Task: estimate the harmonic transition-state theory on r2SCAN+rVV10//rev-vdW-DF2 result for the reaction HI* + O* → OH* + I* on Si/Ti-terminated Ti5Si3(0001) (remark: the same calculation in rev-vdW-DF2 missed its lab check on barriers; run without spin, with rev-vdW-DF2's change with spin added; the program warned about an electronic state; the barrier may be far too high, as the path may not begin at the reactant's lowest pose).
Answer: log10 of the backward rate constant in site⁻¹ s⁻¹ at 300 °C and unit coverages -1.6

Q: What does ωB97M-V//ωB97X-D3(BJ) give for the gas-phase dissociation SnMe3(NiPr2)⁻ → SnMe3 + NiPr2⁻ (remark: not checked against measurements; the ion is at best metastable)?
A: The ΔE_diss(0 K) is 1.39 eV.

Q: What does r2SCAN meta-GGA give for an O atom (bonded to 3 In and 1 Ga; 3.12 Å from the defect) at an O vacancy holding one H (charge +1; as H on metal; the missing O was bonded to 4 In; nearest metals In at 2.0 Å, In at 2.3 Å, In at 2.4 Å, In at 2.5 Å and In at 3.3 Å) in amorphous indium-gallium oxide (2:1 In:Ga) (remark: not checked against measurements; a learned potential made the glass; includes a lasting rearrangement of the glass; without the cell's charged background, about 0.2 eV higher per unit of positive charge; with the core hole its sign may differ)?
A: The initial-state O 1s core-level binding energy shift relative to the O average in the defect-free film is 0.38 eV and the O 1s BE shift (initial state only, same atom, defective minus pristine) is -0.04 eV.

Task: estimate the r2SCAN meta-GGA result for Pt on Al's site in alpha-Al2O3 in R-3c (net spin 1 μB at charge -2 and 0 μB at charge -3) (remark: one charge is never the lowest (negative U); such energies were too low in their lab check).
Answer: Eem^vert (e⁻ capture, initial q = -2) 0.31 eV, vertical photoionization energy for electron emission from charge state -3 3.43 eV, vertical emission energy for recombination of a valence band hole with the defect in charge state -3 3.72 eV and vertical photoionization energy for hole emission from charge state -2 6.84 eV

Task: estimate the r2SCAN on HSE06 geometries result for S on O's site next to Zr on Si's site in alpha-quartz SiO2 in P3221 (charge +1, spin 1/2, about C1 symmetry, nucleus: O with 2 Si at 1.60 to 1.62 Å, 3.05 Å from the atom with the most spin, the lower in isotropic coupling's size of 2 such) (remark: in a test radical the isotropic part was over 25% off the all-electron value).
Answer: isotropic ¹⁷O HFCC -2.96 MHz and anisotropic ¹⁷O hyperfine coupling constant b (A∥ = a + 2b) -2.78 MHz

Q: What does r2SCAN on HSE06 geometries give for Be on Si's site next to interstitial O in 4H-SiC in P63mc (4H polytype, charge -1, spin 1/2, on the quasi-cubic site of Si, about Cs symmetry)?
A: The total beryllium spin population is 0.00 electrons, the total carbon spin population is 0.85 electrons, the total oxygen spin population is 0.08 electrons and the total silicon spin population is 0.07 electrons.

Q: What does HSE06 on r2SCAN geometries give for an O atom (bonded to 2 In and 1 Ga at 1.91 to 2.11 Å) in amorphous 3:2:1 indium-gallium-zinc oxide (quenched structure 3, no defects) (remark: such values missed their lab check; a learned potential made the glass)?
A: The NQCC C_Q for ¹⁷O is 3.68 MHz.

Q: What does r2SCAN+rVV10 give for a single Se atom on suspended monolayer h-BN with a tetravacancy formed by removing one N and its three nearest neighbours, its 6 edge atoms substituted by O (at the transition state for permeation)?
A: The calculated zone-center energy gap in a periodic sheet of 68 atoms is 2.12 eV.

Task: estimate the r2SCAN meta-GGA result for a defect pair of Y substituting for Ca and the Ca vacancy (Y_Ca–V_Ca) in CaF2 in Fm-3m (charge -1, atom: F with 1 Y at 2.18 Å and 2 Ca at 2.32 Å, 2.2 Å from the defect).
Answer: ground-state Bader charge of F -0.81 e and shift in the QTAIM atomic charge of F from its value in the defect-free crystal 0.04 e

Q: What does LAK on r2SCAN geometries give for an O atom (bonded to 4 In; 3.95 Å from the defect) at interstitial H (charge -1; as H on metal; nearest metals In at 1.8 Å, Zn at 2.7 Å, In at 2.9 Å, In at 3.3 Å and Ga at 3.3 Å) in amorphous 10:1:1 indium-gallium-zinc oxide (remark: such values missed their lab check; a learned potential made the glass; the structure isn't a minimum in HSE06; usually not the lowest form at this charge)?
A: The NQCC C_Q for ¹⁷O is -1.17 MHz.

Task: estimate the HSE06 on r2SCAN geometries result for an O atom (bonded to 2 Ga and 1 Zn; 2.78 Å from the defect) at an O vacancy holding one H (charge +1; as H on metal; the missing O was bonded to 1 In and 2 Ga; nearest metals Ga at 1.7 Å, In at 2.7 Å, Ga at 2.9 Å, Ga at 3.0 Å and Zn at 3.1 Å) in amorphous 1:2:1 indium-gallium-zinc oxide (remark: such values missed their lab check; a learned potential made the glass).
Answer: NQCC C_Q for ¹⁷O 4.14 MHz

Q: What does r2SCAN+rVV10 give for a Cl atom (bonded to Ge of the surface) of reacted Cl2 (split into Cl (on Ge) and Cl (on Si)) on Si0.5Ge0.5(100) slab with one Si-bound OH and one Ge-bound H per dimer, alternating between the two sides of the row (adsorption density 0.82 nm⁻²) (remark: one random arrangement of the alloy; other products may be lower)?
A: The Cl–Ge bond length to the surface is 2.22 Å and the height above the topmost non-hydrogen atom of the adsorbate-free surface is 0.6 Å.